crystal	symmetry	system	theory	result
B2 N1 P1	Pmc2$_1$	(001) plane strained biaxially by +3.6%	PET-OMat-S (machine-learned potential)	energy relative to the unstrained cell 37.35 meV/atom; mean in-plane stress, positive in tension 17.66 GPa
RhCoPd2As2	P-4m2	-	hybrid DFT (HSE06)	computed band gap 0.0 eV
O6 Si1 Sn2 Ti1	R3	-	rVV10	lowest optical phonon at the zone centre (negative if imaginary) 109.0 cm⁻¹
Ag1 As1 Ca1 O4	I-4	-	DFT-PBEsol	elastic Debye temperature 163.5 K
Ga4 Hg1 Sb4 Te1	R3m	ε = +2% along [11-20], all other strain components zero	B3PW91	computed band gap 0.5 eV
rhombohedral Bi2Te3	R-3m	-1.5% uniaxial strain along [11-20]	rev-vdW-DF2	lowest optical phonon at the zone centre (negative if imaginary) 40.67 cm⁻¹
Ga2 In2 S1 Se2 Te1	Cm	-	SevenNet-0+D3(BJ) (machine-learned potential)	volume 27 Å³/atom
Nb4 Si4 Ta3 Ti1	C2/m	-	PET-OMat-S (machine-learned potential)	elastic Debye temperature 400.0 K